First-principles data

monoclinic HfO2, nearest-neighbor H_{i}–W_{Hf} pair, charge +1, spin 1, about C1 symmetry, nucleus: Hf with 7 O at 2.03 to 2.27 Å, 3.45 Å from the atom with the most spin | r2SCAN on HSE06 geometries (remark: hardly checked against measurements for such a metal; the isotropic part lacks core polarization) | isotropic hyperfine coupling constant of ¹⁷⁷Hf 5.78 MHz | ¹⁷⁷Hf dipolar HFC A_dip (A∥ = A_iso + 2A_dip) 0.24 MHz